Simulation summary

Ti₂NbZn (space group I4/mmm) / r²SCAN / stiffness coefficient c11 169 GPa / stiffness coefficient c12 130 GPa / stiffness coefficient c13 88.0 GPa / stiffness coefficient c33 179 GPa / stiffness coefficient c44 59.2 GPa / stiffness coefficient c66 109 GPa
MgNb₃Co₈ (space group P3m1) / r²SCAN / stiffness coefficient c11 243 GPa / stiffness coefficient c12 168 GPa / stiffness coefficient c13 139 GPa / stiffness coefficient c33 268 GPa / stiffness coefficient c44 37.2 GPa / stiffness coefficient c14 0.4 GPa
Zr₃Mn₂Ni (space group P4/mmm) / r²SCAN / stiffness coefficient c11 162 GPa / stiffness coefficient c12 52.6 GPa / stiffness coefficient c13 80.1 GPa / stiffness coefficient c33 134 GPa / stiffness coefficient c44 59.1 GPa / stiffness coefficient c66 46.8 GPa
FeCo₃ (space group P1̄) / r²SCAN / stiffness coefficient c11 347 GPa / stiffness coefficient c12 134 GPa / stiffness coefficient c13 123 GPa / stiffness coefficient c22 330 GPa / stiffness coefficient c23 140 GPa / stiffness coefficient c33 339 GPa
TaRh₆Ir (space group P4/mmm) / r²SCAN / stiffness coefficient c11 524 GPa / stiffness coefficient c12 138 GPa / stiffness coefficient c13 217 GPa / stiffness coefficient c33 449 GPa / stiffness coefficient c44 190 GPa / stiffness coefficient c66 123 GPa
YCu₂F₆ (space group C2/m) / r²SCAN / stiffness coefficient c44 25.5 GPa / stiffness coefficient c55 23.5 GPa / stiffness coefficient c66 1.8 GPa / stiffness coefficient c15 0.6 GPa / stiffness coefficient c25 12.6 GPa / stiffness coefficient c35 4.8 GPa
Fe10O11 (space group P-1) / r2SCAN+U / stiffness coefficient c11 298 GPa / stiffness coefficient c12 133 GPa / stiffness coefficient c13 132 GPa / stiffness coefficient c22 235 GPa / stiffness coefficient c23 104 GPa / stiffness coefficient c33 235 GPa
Y(SeO₄)F (space group C2/m) / r²SCAN / stiffness coefficient c11 122 GPa / stiffness coefficient c12 27.5 GPa / stiffness coefficient c13 53.1 GPa / stiffness coefficient c22 183 GPa / stiffness coefficient c23 33.6 GPa / stiffness coefficient c33 149 GPa
AuAsTe (space group P-1) / r2SCAN+rVV10 / stiffness coefficient c44 7.8 GPa / stiffness coefficient c55 15.0 GPa / stiffness coefficient c66 5.7 GPa / stiffness coefficient c14 1.8 GPa / stiffness coefficient c15 -11.7 GPa / stiffness coefficient c16 2.1 GPa
C₁₆H₁₄ClNO₃S (space group P1) / r2SCAN+rVV10 / stiffness coefficient c45 -3.4 GPa / stiffness coefficient c46 2.2 GPa / stiffness coefficient c56 -0.9 GPa
ZnInGaTe₂Se₂ (space group C2) / r2SCAN+rVV10 / stiffness coefficient c11 78.7 GPa / stiffness coefficient c12 30.2 GPa / stiffness coefficient c13 13.3 GPa / stiffness coefficient c22 52.6 GPa / stiffness coefficient c23 31.2 GPa / stiffness coefficient c33 61.8 GPa
Ti₂Mn₂Fe₂GeSi (space group P4̄m2) / r²SCAN / stiffness coefficient c11 229 GPa / stiffness coefficient c12 31.5 GPa / stiffness coefficient c13 120 GPa / stiffness coefficient c33 143 GPa / stiffness coefficient c44 100 GPa / stiffness coefficient c66 12.6 GPa